DFT results

Within vdW-DF-cx, C14H8S6 (P21/c) (at 1 GPa) is found to have an average electron effective mass of 2.10 m_e.

SrMgS<sub>2</sub>O<sub>8</sub> (R-3) was studied in PBEsol, where its average electron effective mass equals 0.49 m_e.

Within r²SCAN, Cd<sub>2</sub>In<sub>2</sub>O<sub>5</sub> (R3m) is found to have an average electron effective mass of 0.14 m_e.

Ga<sub>2</sub>Se<sub>2</sub>Te (I4<sub>1</sub>md) (ε<sub>biax</sub> = +1.5% in the (001) plane) was studied in PBEsol, where its average electron effective mass equals 0.37 m_e.

Within r²SCAN, C<sub>12</sub>H<sub>36</sub>Cl<sub>12</sub>O<sub>6</sub>S<sub>6</sub>Tc<sub>3</sub> (P-1) (at 3 GPa) (remark: doubtful) is found to have an average electron effective mass of 4.68 m_e.

Li2AlBSe4 (I-4) was studied in PBEsol, where its average electron effective mass equals 0.42 m_e.

Rb<sub>3</sub>NbO<sub>4</sub> (I-42m) (ε<sub>biax</sub> = +4.5% in the (100) plane) was studied in HSE06, where its average electron effective mass equals 0.60 m_e.

Within HSEsol, LiLa<sub>2</sub>FeO<sub>6</sub> (R-3) (ε<sub>biax</sub> = -2% in the (11-20) plane) (remark: not the ground state; doubtful) is found to have an average electron effective mass of 1.46 m_e.

Within rMS-RPBEl, C5H5NO3S (P21/c) (at 1.5 GPa) is found to have an average electron effective mass of 2.09 m_e.

Within TASK, Ag<sub>2</sub>UO<sub>4</sub> (I4/mmm) (remark: doubtful) is found to have an average electron effective mass of 6.37 m_e.

Tl<sub>2</sub>GeBr<sub>3</sub>Cl<sub>2</sub>I (Cm) was studied in PBEsol, where its average electron effective mass equals 0.59 m_e.

Within PBEsol, Ba<sub>2</sub>ZnHgO<sub>4</sub> (P2/m) is found to have an average electron effective mass of 0.61 m_e.